DFT results

crystal & case & method & Rh 3d5/2 BE (vs. E$_{F}$, one-point calibration to experiment) [eV] & Rh 3d5/2 relative binding energy (substrate line set to zero) [eV] \\
\hline
bare Rh(111) surface & surface Rh atom (bonded to 9 Rh, and to C of the adsorbate; 0.1 Å above the adsorbate-free surface's top heavy atom; one of 3 alike) beside intact adsorbed CO, coverage = 1.01/nm2 & PBEsol ΔSCF on r2SCAN+rVV10 geometries & 306.87 & -0.35 \\